amorphous oxide with a metal composition of In:Ga:Zn = 2:1:3, O atom (bonded to 1 In and 3 Zn; 3.69 Å from the defect) at interstitial H (charge -1; as a hydroxyl; nearest metals Zn at 2.5 Å, Zn at 2.6 Å, In at 2.8 Å, Ga at 3.0 Å and In at 3.2 Å) by LAK on r2SCAN geometries (remark: such values missed their lab check; a learned potential made the glass; it may ionize in a larger cell; metals trap two of the electrons, and in HSE06 such forms are almost never as stable as charge +1; includes a lasting rearrangement of the glass) => quadrupole coupling C_Q of ¹⁷O -1.90 MHz
a-In-Ga-O (cation ratio In:Ga = 1:2), Ga atom (bonded to 6 O; 3.77 Å from the defect) at an O vacancy holding one H (charge +1; as H on metal; the missing O was bonded to 1 In and 2 Ga; nearest metals Ga at 1.8 Å, Ga at 1.9 Å, In at 2.1 Å, Ga at 3.0 Å and Ga at 3.3 Å) by DFT-r2SCAN (remark: not checked against measurements; a learned potential made the glass; without the cell's charged background, about 0.2 eV higher per unit of positive charge; with the core hole its sign may differ) => initial-state Ga 1s binding-energy shift (relative to its element's mean in the defect-free film) -0.01 eV, initial-state Ga 1s binding-energy shift (relative to the same atom without the defect) 0.16 eV
monoclinic HfO2, F substituting for O complexed with Sc substituting for Hf, charge -1, spin 1/2, on the O site with 3 Hf at a mean 2.08 Å, about C1 symmetry, nucleus: F with 1 Sc at 2.19 Å and 2 Hf at 2.19 to 2.23 Å, part of the defect, 2.19 Å from the atom with the most spin by DFT-HSE06 (remark: in a test radical the isotropic part was over 25% off the all-electron value) => principal ¹⁹F hyperfine value (smallest in size) 5.43 MHz, principal ¹⁹F hyperfine value (middle in size) 6.20 MHz, principal ¹⁹F hyperfine value (largest in size) 24.2 MHz, core-polarization part of the isotropic ¹⁹F hyperfine coupling -2.27 MHz
cubic ZnSe, Ti substituting for Zn, spin state with total moment 1 μB for defect charge +1 and 2 μB for defect charge 0 by DD-r2SCAN => mass-weighted displacement ΔQ between the charge states (+1/0) 2.20 amu^½ Å, largest displacement of an atom between the charge states (+1/0) 0.09 Å
the gas-phase dissociative ionization e⁻ + NbMe5 → NbMe4 + CH3⁺ + 2 e⁻ by CCSD(T)//ωB97X-D3(BJ) (remark: not checked against measurements) => thermochemical threshold energy at 0 K 11.81 eV
subsurface C interstitial in Al-terminated γ-TiAl(110), indices of the four-atom cell, 1.5 C atoms/nm², most stable site up to 2.15 Å deep by rev-vdW-DF2 (remark: this method missed its lab check on pure metals) => absorption energy (C taken from gaseous CH4 minus 2 H2, negative if exothermic) 0.27 eV, energy relative to C on the surface -0.96 eV
low-density amorphous InGaZnO4 (4.75 g/cm³), O atom (bonded to 2 In and 2 Zn; 3.69 Å from the defect) at an O vacancy with one H 4.3 Å away (charge +1; as H on metal; the missing O was bonded to 2 In and 1 Ga; the metals nearest to the vacant site are Ga at 1.9 Å, In at 2.4 Å, In at 2.9 Å, Zn at 3.3 Å and Zn at 4.0 Å) by LAK on r2SCAN geometries (remark: such values missed their lab check; a learned potential made the glass) => quadrupole coupling C_Q of ¹⁷O -2.39 MHz
2×2 Si(111) (adatoms plus rest atoms), clean, etch step XeF2(g) → F (on 1 Si) + XeF (on 1 Si) (XeF2 breaking its Xe-F bond), surface unit cell of 1.54 nm² by rev-vdW-DF2//r2SCAN+rVV10 (remark: not checked against measurements) => reaction energy (from the separated reactants to the product) -3.86 eV
GaN(10-10) passivated with NH2 on Ga and H on N, one on each top-layer atom, reaction NH2* + N2H4 → NHNH2* + NH3 (surface group's replacement), surface cell area 0.99 nm² by transition-state theory on r2SCAN+rVV10 (remark: not checked against measurements; a lower path may exist) => log10 of the rate of crossing the barrier in s⁻¹ (from the gas at 1 Torr, per free site, 100 °C) -15.2, log10 of the rate of crossing the barrier in s⁻¹ (from the gas at 1 Torr, per free site, 200 °C) -11.8, log10 of the rate of crossing the barrier in s⁻¹ (from the gas at 1 Torr, per free site, 300 °C) -9.5, log10 of the rate of crossing the barrier in s⁻¹ (from the gas at 1 Torr, per free site, 400 °C) -7.9, log10 of the rate constant of crossing the barrier in s⁻¹ (from the adsorbed state, 100 °C) -10.8, log10 of the rate constant of crossing the barrier in s⁻¹ (from the adsorbed state, 200 °C) -5.9
amorphous SiO2 with 4.1 OH per nm², band of the bend of OH bonded to Si (mixed with the motion of the slab's own bonds; Si-O stretch of OH bonded to Si; one mode per cell) at the reacting site before the step O-H* + SiMe3(OEt) → O-SiMe3* + EtOH, 1.5 nm² cell by r2SCAN+rVV10 (remark: such values missed their lab check in r2SCAN+rVV10; one small patch, and a learned potential made the glass; less sure, as it couples to atoms that were held) => harmonic wavenumber 868 cm-1
H added to a regular Ge-Ge bond near the nitridated GeO2/Ge(001) interface, z = 1.1 Å into Ge, with z = 0 at interface 2 by DFT-HSE06 (remark: one site in one model; the passivant doesn't stay bonded at the defect) => net spin moment (charge state +1) 0.00 μB, length of the H atom's shortest bond, to N (charge state +1) 1.026 Å, intrinsic atomic orbital (IAO) charge of the H atom (charge state +1) 0.33 e
hydroxylated α-Al2O3(0001) (15.3 bridging OH/nm²), band of the bend of CH bonded to two C (mixed with the C-C stretch of CH bonded to two C; antisymmetric deformation of CH3 bonded to C; the highest in wavenumber of 7 such; one mode per cell) at the reacting site after the step O-H* + Hf(MeCp)2Me(OMe) → O-Hf(MeCp)2(OMe)* + CH4, 1.4 nm² supercell by r2SCAN+rVV10 (remark: the product may have lower forms) => share of the named motion in the band 50 %
CC(O)CHC(CF2)O* → CC(O)CHC(CF)O* + F* on η2-CuAl(001) (Al/Cu-terminated, axis convention b < c < a) by rev-vdW-DF2 (remark: this method missed its lab check; the surface itself rearranges) => activation barrier from the adsorbed reactant 0.18 eV
clean (0001) surface of hexagonal La2O3, surface O atom (bonded to 3 La, and to Si of the adsorbate; 0.5 Å above the adsorbate-free surface's top heavy atom) beside reacted SiH2Cl2 (split into ClH2Si (on La and O) and Cl (on La)), surface concentration Γ = 0.83 nm⁻² by r2SCAN on r2SCAN+rVV10 geometries (remark: other products may be lower) => Bader charge of O (ground state) -1.57 e
superlattice of alternating (111) layers of rock-salt MgO and ZnO, stress-free R-3m phase, 3/1 cation-plane repeat, pseudocubic a ≤ b ≤ c, monodomain, clamped (constant strain) at 0 K by DFT-PBEsol (remark: not checked against measurements; r2SCAN+rVV10 misses the rise in permittivity seen in real (Be,Mg)O films) => mean static permittivity 13.1, static permittivity normal to the layers 12.0, static permittivity along a 13.1, static permittivity along b 13.1, static permittivity along c 13.1
w-AlN, Hf substituting for Al complexed with Zr substituting for Al, charge 0, spin 1, about Cs symmetry, nucleus: Al with 4 N at 1.82 to 1.90 Å, 3.22 Å from the atom with the most spin, mean of 2 alike by PBEsol on HSE06 geometries (remark: the ground state is unsure) => quadrupole coupling eQVzz/h of ²⁷Al 2.85 MHz, net spin on the atom (in its Voronoi cell) 0.017 electrons